transition-state theory on HSE06-D3(BJ)//r2SCAN+rVV10 run on amorphous Si3N4 with 4.3 NH2 and 4.3 NH per nm², reaction N-H* + Ru(EtCp)(NC4H4) → N-Ru(EtCp)* + pyrrole (Ru(EtCp)(NC4H4) = (ethylcyclopentadienyl)(pyrrolyl)ruthenium), 1.16 nm² cell, gas at 10 Pa (remark: r2SCAN+rVV10 missed its lab check on sticking probabilities; its edge-sharing tetrahedra may be unusually reactive; one patch of a glass that a learned potential made; the slab has a lower form) finished: log10 of the net rate per site in s⁻¹, ignoring competing reactions (150 °C) = -13.0, log10 of the net rate per site in s⁻¹, ignoring competing reactions (250 °C) = -9.8, log10 of the net rate per site in s⁻¹, ignoring competing reactions (350 °C) = -7.7, log10 of the net rate per site in s⁻¹, ignoring competing reactions (450 °C) = -6.1
transition-state theory on optB88-vdW//r2SCAN+rVV10 run on bare W(110), reaction [C2H3O2]* + MoCl5 → Cl* + [C2H3O2]MoCl4* at a full inhibitor layer of acetic acid (bound by AcOH → C2H3O2* + ½ H2; 7.4 per nm²), 1.48 nm² cell, gas at 10 Pa (remark: not checked against measurements; each molecule is taken to wait as the bound ion; the adsorbed precursor is ionized, so this holds only at about one per cell; the product can fall back, so it assumes a further step that takes 1 s; with estimated vibrations) finished: log10 of the net rate per site in s⁻¹, ignoring competing reactions (250 °C) = -16.9, log10 of the net rate per site in s⁻¹, ignoring competing reactions (400 °C) = -12.0, log10 of the net rate per site in s⁻¹, ignoring competing reactions (550 °C) = -11.9
transition-state theory on r2SCAN+rVV10 run on amorphous SiO2 with 4.1 OH per nm², reaction O-H* + AlMe3 → O-AlMe2* + CH4 (AlMe3 = trimethylaluminium) at a full inhibitor layer of acetic acid (bound by AcOH + OH* → C2H3O2* + H2O; 3.4 per nm²), less one molecule per cell,, 1.45 nm² cell, gas at 10 Pa (remark: not checked against measurements; one patch of a glass that a learned potential made; the slab has a lower form; with estimated vibrations) finished: log10 of the net rate per site in s⁻¹, ignoring competing reactions (150 °C) = 4.0, log10 of the net rate per site in s⁻¹, ignoring competing reactions (250 °C) = 3.2, log10 of the net rate per site in s⁻¹, ignoring competing reactions (350 °C) = 2.5
transition-state theory on ωB97M-V//r2SCAN+rVV10 run on amorphous Al2O3 surface with an OH density of 7.2 nm⁻², reaction [C2H3O2]* + Mo(CO)6 → [C2H3O2]Mo(CO)5* + CO at a full inhibitor layer of acetic acid (bound by AcOH + OH* → C2H3O2* + H2O; 5.4 per nm²), 1.11 nm² surface unit cell, gas-phase pressure of 10 Pa (remark: not checked against measurements; one patch of a glass that a learned potential made; the reference layer relaxed to a lower form; the slab has a lower form; with estimated vibrations) finished: log10 of the net rate per site in s⁻¹, ignoring competing reactions (150 °C) = -7.2, log10 of the net rate per site in s⁻¹, ignoring competing reactions (250 °C) = -5.7, log10 of the net rate per site in s⁻¹, ignoring competing reactions (350 °C) = -4.7
transition-state theory on optB88-vdW//r2SCAN+rVV10 run on clean (0001) facet of Ru, reaction Ru(EtCp)2 → C14H17Ru* + H* (by C-H scission; Ru(EtCp)2 = bis(ethylcyclopentadienyl)ruthenium) at a full inhibitor layer of hexafluoroacetylacetone (enol) (bound by Hhfac → C5HO2F6* + ½ H2; 2.5 per nm²), less one molecule per cell,, 1.57 nm² surface unit cell, gas-phase pressure of 10 Pa (remark: not checked against measurements; assumes that the H is carried off; with estimated vibrations) finished: log10 of the net rate per site in s⁻¹, ignoring competing reactions (150 °C) = 4.2, log10 of the net rate per site in s⁻¹, ignoring competing reactions (250 °C) = 4.1, log10 of the net rate per site in s⁻¹, ignoring competing reactions (350 °C) = 4.1
transition-state theory on HSE06-D3(BJ)//r2SCAN+rVV10 run on amorphous HfO2 surface with an OH density of 6.7 nm⁻², reaction O-H* + HfCp(NMe2)3 → O-Hf(C5H5)(NMe2)2* + HNMe2 (HfCp(NMe2)3 = (cyclopentadienyl)tris(dimethylamido)hafnium) at a full inhibitor layer of CF3COOH (bound by CF3COOH + OH* → C2O2F3* + H2O; 4.2 per nm²), 1.19 nm² surface unit cell, gas-phase pressure of 10 Pa (remark: not checked against measurements; a surface atom is drawn up, over an unknown barrier; an unconfirmed saddle; one patch of a glass that a learned potential made; with estimated vibrations) finished: log10 of the net rate per site in s⁻¹, ignoring competing reactions (150 °C) = -18.1, log10 of the net rate per site in s⁻¹, ignoring competing reactions (250 °C) = -15.6, log10 of the net rate per site in s⁻¹, ignoring competing reactions (350 °C) = -13.8
transition-state theory on optB88-vdW//r2SCAN+rVV10 run on bare TiN(100) surface, reaction Si(nPr)(OMe)3 → C6H15O3Si* + H* (by C-H scission, with the H going to the surface's N; Si(nPr)(OMe)3 = trimethoxy(propyl)silane), 1.16 nm² surface unit cell, gas-phase pressure of 10 Pa (remark: r2SCAN+rVV10 missed its lab check on sticking probabilities; crowded by its periodic images; the product can fall back, so it assumes a further step that takes 1 s; with estimated vibrations) finished: log10 of the net rate per site in s⁻¹, ignoring competing reactions (150 °C) = -13.7, log10 of the net rate per site in s⁻¹, ignoring competing reactions (250 °C) = -10.7, log10 of the net rate per site in s⁻¹, ignoring competing reactions (350 °C) = -10.4, log10 of the net rate per site in s⁻¹, ignoring competing reactions (450 °C) = -11.2
transition-state theory on rev-vdW-DF2//r2SCAN+rVV10 run on clean (111) facet of Cu, reaction Ru(tmm)(CO)3 → Ru(tmm)(CO)2* + CO* (Ru(tmm)(CO)3 = tricarbonyl(trimethylenemethane)ruthenium) at a full inhibitor layer of pyridine (bound by pyridine → C5H4N* + ½ H2; 4.7 per nm²), 1.48 nm² surface unit cell, gas-phase pressure of 10 Pa (remark: not checked against measurements; a higher saddle may lie on the way; a surface atom is drawn up, over an unknown barrier; an unconfirmed saddle; the product can fall back, so it assumes a further step that takes 1 s; with estimated vibrations) finished: log10 of the net rate per site in s⁻¹, ignoring competing reactions (150 °C) = -34.2, log10 of the net rate per site in s⁻¹, ignoring competing reactions (250 °C) = -30.2, log10 of the net rate per site in s⁻¹, ignoring competing reactions (350 °C) = -27.4